Simulation summary

amorphous Si3N4 with 4.3×10¹⁴ cm⁻² NH2 and 4.3×10¹⁴ cm⁻² NH, reaction [C2F3O2]* + Hf(NMe2)4 → NMe2* + [C2F3O2]Hf(NMe2)3 (Hf(NMe2)4 = tetrakis(dimethylamido)hafnium) at a full inhibitor layer of CF3COOH (bound by CF3COOH + NH2* → C2O2F3* + NH3; 3.4 per nm²), 1.16 nm² cell by rev-vdW-DF2//r2SCAN+rVV10 (remark: not checked against measurements; its edge-sharing tetrahedra may be unusually reactive; one patch of a glass that a learned potential made; the slab has a lower form) => final-state energy with products adsorbed, relative to reactants at infinite separation -1.35 eV, overall reaction energy, separated reactants to separated products -0.97 eV